Simulation summary

Y4SeO3F4 (I4mm) | PBEsol (remark: doubtful) | hole mass (harmonic mean over directions): 0.748 m_e
Sr4SeTeS2 (Cmmm) | r2SCAN | hole mass (harmonic mean over directions): 0.483 m_e | highest zone-centre vibration of the computed cell: 200.0 cm⁻¹ | energy of mixing from Sr4SeTe3 and Sr4SeS3 in the Cmmm structure: 49.19 meV/atom